Simulation summary

Calculations on an O atom (neighbours Ga at 1.84 Å (which has 3 O), Ga at 1.89 Å (4 O), In at 2.19 Å (5 O); 2.79 Å from the defect) at an O vacancy (charge +1; the missing O was bonded to 1 In, 1 Ga and 2 Zn; nearest metals Ga at 1.8 Å, In at 2.1 Å, Zn at 2.3 Å, Zn at 2.5 Å and In at 3.6 Å) in amorphous InGaZnO4 generated with a cooling rate of 270 K/ps with HSE06 on r²SCAN geometries (remark: not checked against measurements; a learned potential made the glass; this form is never the stable one in HSE06) yield an isotropic component of the ¹⁷O hyperfine tensor of -61.8 MHz, a principal value of A(¹⁷O) with the smallest magnitude of -53.2 MHz, an oxygen-17 principal hyperfine parameter A of intermediate magnitude of -53.8 MHz and a principal ¹⁷O HFCC (largest in magnitude) of -78.4 MHz.